Simulation summary

ScZrS in P4/nmm, Sb substituting for Sc, 1 in 8 / DFT-LDA / DOS within ~0.4 eV of EF 0.729 states/eV per atom
ordered TiTa₂.₅Nb₀.₅ in I4/mmm / r2SCAN meta-GGA / DOS within ~0.4 eV of EF 1.441 states/eV per atom
MgPd₃Au₃ in P6₃/m / DFT (PBEsol) / DOS within ~0.4 eV of EF 0.349 states/eV per atom / modulus of rigidity (Hill average) 47.70 GPa / Hill-averaged Young's modulus 130.2 GPa / C11 241.3 GPa / C12 135.5 GPa / C13 108.2 GPa
Zr₅Ga₂C₃ in C2/m, Ti_Zr center (site 1 of 3), site fraction 1/15 / HSE06 hybrid DFT / DOS within ~0.4 eV of EF 0.247 states/eV per atom
Sc2Ru6B in Fm-3m / r2SCAN meta-GGA / DOS within ~0.4 eV of EF 1.197 states/eV per atom
Ge3SiC in Cm, B substituting for C (next to 3 Ge and 1 Si), 1 in 6 / GFN1-xTB (tight binding) / DOS within ~0.4 eV of EF 0.105 states/eV per atom
Hf₆NbSn₂ in P31m, neutral Nb_Hf center (11-fold site), calculated in a cell of 27 atoms / DFT (PBEsol) / DOS within ~0.4 eV of EF 0.795 states/eV per atom
BaCaCuBiO₅ in P4mm, N_O center (4-fold site), site fraction 1/20 / r²SCAN+D3(BJ)-ATM / DOS within ~0.4 eV of EF 0.152 states/eV per atom / spin polarisation in the vicinity of the Fermi level -12.73 %